Q: What does r²SCAN+rVV10 give for body-centered cubic Nb (110) on a proustite Ag3AsS3 (11-20) substrate (remark: this method failed a lab check: work of separation)?
A: The work of separation is 2.77 J/m².

Task: estimate the r²SCAN+rVV10 result for rhombohedral In6WO12 (0001) on a hexagonal GaS (0001) substrate.
Answer: work of separation 0.38 J/m², shortest distance across 3.00 Å and interface dipole 0.58 eV